Computed values

strontium hydride [Fm$\bar{3}$m, #225] by PBEsol => density 3.061 g/cm³, mean distance to the nearest neighbour 2.509 Å, lattice constant a 5.794 Å, mean distance from the H site to its 4 nearest neighbours 2.509 Å [experiment: SrH2 (distorted PbCl2 type, Pnma): density 3.27 g/cm³]